Computed values

Within PBEsol+SOC, the Sr2Ag2NiO2Se2 (1 0 0) surface in I4/mmm, tetragonal (thickness t = 4.0 Å) is found to have a calculated band gap of 0.0 eV. Within HSE06, VCo in Pm-3m, cubic is found to have a calculated band gap of 0.0 eV. Within HSE03, TaW2Mo2 in R-3m, rhombohedral is found to have a calculated band gap of 0.0 eV. Within vdW-DF-C09, the Mg4In3Ga2 (1 0 0) surface in C2/m, monoclinic (thickness t = 9.2 Å) is found to have a calculated band gap of 0.0 eV.